First-principles data

Calculations on an As vacancy near the interface of pseudomorphic In0.5Ga0.5As on InP(001) (z = 0.8 Å into In0.5Ga0.5As, with z = 0 at interface 1, site surrounded by 1 Ga and 3 In nearest neighbours) with DFT (r2SCAN) (remark: one site in one model; not converged with the cell's size; the same calculation in HSE06 missed its lab check) yield a disproportionation energy U_eff for 2 D^q → D^(q+1) + D^(q−1), q = -1 of 0.50 eV and a disproportionation energy U_eff for 2 D^q → D^(q+1) + D^(q−1), q = -2 of 0.12 eV.

Calculations on H_i near the SiO2/4H-SiC(0001) and (000-1) interfaces (structure model 3) (1.2 Å inside the a-SiO2 layer from interface 1, the (0001) Si face of 4H-SiC, 1 C bonding in the +1 charge state, 1 Si in the -1 charge state) with DFT (r2SCAN) (remark: one site in one model; the same calculation in HSE06 missed its lab check) yield a disproportionation energy U_eff for 2 D^q → D^(q+1) + D^(q−1), q = 0 of 0.96 eV.

With TASK, we obtain for Ga vacancy (V_Ga) near the heterojunction of pseudomorphic Al0.25Ga0.75N with GaN(0001) (6.1 Å from interface 2 into the Al0.25Ga0.75N facing the N-polar (000-1) face of GaN, bonded to 4 N) (remark: one site in one model; the defect moves or rebonds away from this site; includes a wider rearrangement of the stack; not converged with the cell's size; a broken-symmetry spin state; the same calculation in HSE06 missed its lab check) a disproportionation energy U_eff for 2 D^q → D^(q+1) + D^(q−1), q = +2 of -0.83 eV.

With hybrid DFT (HSE06), we obtain for H_i near the a-Al2O3/bixbyite In2O3(001) interface (2.1 Å into bixbyite In2O3 from interface 1, bonded to 1 O in charge state +1 and to 1 In in charge state -1) (remark: one site in one model; not converged with the cell's size; its depth differs with its charge; this method missed its lab check) a disproportionation energy U_eff for 2 D^q → D^(q+1) + D^(q−1), q = 0 of -3.25 eV.